With GGA-PBE, we obtain for Ta₃W₂Ru₅ in P2/m (+2% biaxial strain in the (001) plane, other dimensions held) (remark: doubtful) a strain energy per atom of 21.18 meV atom⁻¹.